## Cu₄Zr₃Si₂ (space group #189)
DFT (PBEsol) results
square-wire resistivity ρ (w = 8 nm, T = 300 K): 102.2 uOhm cm

## Ni6Zn5Al (space group P2/m)
DFT (PBEsol) results
square-wire resistivity ρ (w = 8 nm, T = 300 K): 14.8 uOhm cm

## Ti₃SiO (space group #63)
DFT (PBEsol) results
square-wire resistivity ρ (w = 8 nm, T = 300 K): 39.9 uOhm cm

## Ni₂SmAs₂ (space group #139)
DFT (PBEsol) results
square-wire resistivity ρ (w = 8 nm, T = 300 K): 34.2 uOhm cm

## ZrCaAs₂ (space group #166)
DFT (PBEsol) results
square-wire resistivity ρ (w = 8 nm, T = 300 K): 70.0 uOhm cm

## CuLaSi (space group #194)
DFT (PBEsol) results
square-wire resistivity ρ (w = 8 nm, T = 300 K): 61.3 uOhm cm

## V₃B₂ (space group #127)
DFT (PBEsol) results
square-wire resistivity ρ (w = 8 nm, T = 300 K): 19.0 uOhm cm

## LaIrAs (space group I41md)
DFT (PBEsol) results
square-wire resistivity ρ (w = 8 nm, T = 300 K): 145.4 uOhm cm

## Ga₅Mg₂ (space group #139)
DFT (PBEsol) results
square-wire resistivity ρ (w = 8 nm, T = 300 K): 30.4 uOhm cm

## MoNb₂Ti₃ (space group #11)
DFT (PBEsol) results
square-wire resistivity ρ (w = 8 nm, T = 300 K): 57.2 uOhm cm

## ZrSc₂Te₄ (space group #12)
DFT (PBEsol) results
square-wire resistivity ρ (w = 8 nm, T = 300 K): 104.6 uOhm cm